r2SCAN+U run on FrFeF3 in #15 finished: V/N = 19.3 Å³/atom
r2SCAN+rVV10 run on Rb3Ru2F9 in #160 finished: mass density = 4.74 g/cm3, decomposition energy (negative if stable) = 82 meV/atom, cohesive energy = 4.17 eV atom⁻¹
r²SCAN run on CaPt2Ge2 in #129 finished: heat of formation = -0.83 eV atom⁻¹
HSE run on NaInSe2 in R-3m finished: calculated band gap = 1.88 eV
GGA-PBE run on SrNiSi3 in #107 finished: heat of formation = -0.45 eV atom⁻¹
r2SCAN+U run on Fe2Sc3Al3O12 in Ia-3d finished: mass density = 4.14 g/cm3, decomposition energy (negative if stable) = 67 meV/atom
PBEsol+DMFT at 600 K with U = 5.2 eV, paramagnetic run on CsVCl3 in #194, u: 5.2, double counting: following, kelvin: 600 finished: calculated paramagnetic-phase band gap from dynamical mean-field theory = 2.3 eV, largest long-lived local moment along one axis in paramagnetic DMFT = 2.9 μ_B, largest unscreened (instantaneous) local moment along one axis within DMFT = 3.02 μ_B
r²SCAN run on B2 MgAu in #221 finished: heat of formation = -0.61 eV atom⁻¹
r²SCAN run on Ca5Pt2Cd in #140 finished: heat of formation = -0.72 eV atom⁻¹
r²SCAN run on RhIr3S6 in Pc finished: V/N = 15.8 Å³/atom
r2SCAN+rVV10 run on Rb2GeSe3 in C2/m finished: energy released on O2 uptake = 4.44 eV per molecule, O2 uptake by weight in the first reaction step = 1.9 %
r2SCAN+rVV10 run on LiBaBi in #194 finished: modulus of elasticity in shear = 24 GPa, E-modulus = 57 GPa
r2SCAN+U+rVV10 run on FeOsCl8 in #63 finished: largest atom-resolved magnetic moment = 3.83 μ_B, spontaneous magnetization = 0.00 T, E(lowest non-FM order) − E(FM) = -37 meV per magnetic atom
r²SCAN run on Er7Au2Po2 in Imm2 (remark: 4f moments left out) finished: magnetic moment per atom = 0.00 μ_B/atom
r2SCAN+rVV10 run on Na2Li2TeO5 in #12 finished: calculated band gap = 3.05 eV
r²SCAN run on Ti2O3(SO4) in #43 finished: mass density = 2.22 g/cm3, decomposition energy (negative if stable) = 61 meV/atom, cohesive energy = 5.71 eV atom⁻¹